According to r²SCAN, Ir4RhTi (Cmmm, No. 65) has a reflectivity (450 nm) of 68 %, a reflectivity (550 nm) of 67 %, a reflectivity (633 nm) of 68 % and a reflectivity (650 nm) of 68 %.
At the r²SCAN level, In2Ga3 (R-3m) shows a reflectivity (450 nm) of 91 %, a reflectivity (550 nm) of 91 %, a reflectivity (633 nm) of 90 % and a reflectivity (650 nm) of 90 %.
At the r²SCAN level, Pd3BaSi2 (C2/m, No. 12) shows a reflectivity (450 nm) of 43 %, a reflectivity (550 nm) of 53 %, a reflectivity (633 nm) of 60 % and a reflectivity (650 nm) of 62 %.
At the r²SCAN level, NbNi15Si4 (P4/mmm) shows a reflectivity (450 nm) of 58 %, a reflectivity (550 nm) of 64 %, a reflectivity (633 nm) of 66 % and a reflectivity (650 nm) of 67 %.